Computed values

beta-Si₃N₄, zirconium dopant on a silicon site, charge -1, spin 1/2, about Cs symmetry, nucleus: Si with 4 N at 1.66 to 1.77 Å, 2.94 Å from the atom with the most spin by DD-PBE0 on HSE06 geometries (remark: the isotropic part lacks core polarization) -> ²⁹Si Fermi contact term -24.1 MHz, axial spin-dipolar term b of the ²⁹Si A-tensor (A∥ = a_iso + 2b) -0.80 MHz
4H-SiC, boron dopant on a carbon site, 4H polytype, charge +1, spin 1, on the quasi-cubic site of C, about Cs symmetry, nucleus: Si with 3 C at 1.86 to 1.89 Å and 1 B at 2.01 Å, 2.01 Å from the atom with the most spin, mean of 2 alike by DD-PBE0 on HSE06 geometries (remark: the ground state is unsure; the isotropic part lacks core polarization) -> ²⁹Si Fermi contact term 3.84 MHz, axial spin-dipolar term b of the ²⁹Si A-tensor (A∥ = a_iso + 2b) -8.65 MHz
Si, hydrogen interstitial defect next to a substitutional gold dopant, charge -1, spin 1/2, about C1 symmetry, nucleus: Si with 3 Si at 2.32 to 2.35 Å, 1 Au at 2.45 Å and 1 H at 2.62 Å, with the most spin by DD-PBE0 on HSE06 geometries (remark: the isotropic part lacks core polarization) -> ²⁹Si Fermi contact term -91.5 MHz, axial spin-dipolar term b of the ²⁹Si A-tensor (A∥ = a_iso + 2b) -24.3 MHz
α-quartz SiO2 in P3221, Cr on Si's site, charge -2, spin 2, about C2 symmetry, nucleus: Si with 4 O at 1.55 to 1.65 Å, 3.12 Å from the atom with the most spin, mean of 2 alike by PBEsol on HSE06 geometries (remark: the isotropic part lacks core polarization) -> ²⁹Si Fermi contact term -4.41 MHz, axial spin-dipolar term b of the ²⁹Si A-tensor (A∥ = a_iso + 2b) -0.53 MHz